Calculated properties

At the HSE06 level, an iridium atom occupying a zinc lattice site in wurtzite zinc monoxide (P6_3mc, No. 186) (charge 0, spin 3/2, about C3v symmetry, nucleus: Zn with 4 O at 1.97 Å, 3.31 Å from the atom with the most spin, mean of 3 alike) (remark: the isotropic part lacks core polarization) shows a ⁶⁷Zn principal hyperfine coupling constant (smallest in magnitude) of -0.32 MHz, a principal component of A(⁶⁷Zn) with the second-largest absolute value of -0.50 MHz and a ⁶⁷Zn HFC tensor eigenvalue of greatest magnitude of -0.83 MHz.